Task: estimate the r²SCAN+rVV10 result for Pm-3m AuZn(100) on Im-3m Fe(100).
Answer: work per unit area to separate the interface into two free surfaces 3.07 J/m², minimum distance across the interface d_min 2.49 Å and contact potential difference Φ(AuZn) − Φ(Fe) 0.55 eV

Task: estimate the r²SCAN+rVV10 with HSE06 band edges result for WC(10-10) [P-6m2] on top of MgCN2(01-12) [R-3m] (remark: this method failed a lab check: a barrier's change between two metals on one substrate).
Answer: E_c − E_F at the interface 3.00 eV and E_F − E_v at the interface 2.03 eV

Task: estimate the HSE06+SOC result for AlN/Al0.875Ga0.125N on AlN(0001) (remark: this method failed a lab check: barrier for holes).
Answer: valence-band edge of AlN above that of Al0.875Ga0.125N -0.052 eV

Task: estimate the r²SCAN+rVV10 result for BiTeBr on MoTe2 (remark: unreliable, as it has next to no gap).
Answer: E_bind 12.75 meV/Å^2, van der Waals gap 3.635 Å and interfacial dipole 0.093 eV

Q: What does r²SCAN+rVV10 give for CoGa(110) [Pm-3m] on BeO(10-10) [P6_3mc]?
A: The minimum distance across the interface d_min is 2.22 Å and the interfacial dipole is 0.99 eV.

Q: What does r²SCAN+rVV10 give for Au(001) on Ta-terminated Ta2N(10−11)?
A: The reversible work per unit area to separate the interface into two free surfaces is 4.15 J/m², the work of adhesion W_ad (at most 2γ_metal) is 2.79 J/m², the contact angle is 0 deg and the interlayer distance at the interface is 1.33 Å.

Task: estimate the r²SCAN+rVV10 with HSE06 band edges result for 1L MoSe2 on a Nb(100) electrode (remark: the sheet didn't stay whole; this method failed a lab check: a barrier's change between two contacts, against spectra).
Answer: E_c − E_F at the interface 1.034 eV and E_F − E_v at the interface 0.771 eV

Q: What does r²SCAN with HSE06 band edges give for NiB on Ge(111) (remark: this method failed its lab check)?
A: The E_c − E_F at the interface is 0.59 eV and the E_F − E_v at the interface is 0.07 eV.